Computed values

Q: What does rev-vdW-DF2 give for AgAlSeS (Cc)?
A: The reciprocal of the direction-averaged inverse hole effective mass is 0.492 m_0.